DFT results

compound & case & functional & remark & activation energy (E$_{a}$) relative to the adsorbed reactant state [eV] \\
\hline
conversion of surface-bound Rh(N,N′-dimethylacetamidinato)(CO)$_{2}$ into Rh(CH$_{3}$NC(CH$_{3}$)NCH$_{2}$)(CO)$_{2}$* and an adsorbed H atom on a (111) rhodium surface with 10.2 coadsorbed O atoms per nm² & 1.57 nm² cell, Me-amd: N,N'-dimethylacetamidinate & rev-vdW-DF2 & this method missed its lab check on clean surfaces' barriers & 0.79 \\
reaction Ir(Me-amd)(CO)2* → Ir(CO)2* + Me-amd* on Ir(111) precovered with 7.4 Si per nm² & 1.61 nm² cell, Me-amd: N,N'-dimethylacetamidinate & optB88-vdW//rev-vdW-DF2 & the same calculation in rev-vdW-DF2 missed its lab check on clean surfaces' barriers; the surface itself rearranges; the barrier may be far too high, as the path may not begin at the reactant's lowest pose; the path may rise further; only an estimate, as no saddle converged & 1.41 \\